First-principles data

formula & case & method & remark & initial-state In 1s core-level binding energy shift relative to the In average in the defect-free film [eV] & In 1s binding energy shift without final-state effects, relative to the same atom in the absence of the defect [eV] \\
\hline
a-InGaZnO$_{4}$ cooled at a rate of 3 × 10¹² K/s & In atom (with a share of the trapped electrons; neighbours O at 2.11, 2.21, 2.23 and 2.35 Å; nearest metal Zn at 2.58 Å; 2.5 Å from the defect) at interstitial H (charge -1; as a hydroxyl; nearest metals In at 2.5 Å, In at 2.5 Å, In at 2.7 Å, Zn at 2.8 Å and Zn at 2.8 Å) & DFT-r2SCAN & not checked against measurements; a learned potential made the glass; it may ionize in a larger cell; metals trap two of the electrons, and in HSE06 such forms are almost never as stable as charge +1; includes a lasting rearrangement of the glass; without the cell's charged background, about 0.2 eV higher per unit of positive charge; with the core hole its sign may differ & 0.02 & 0.55 \\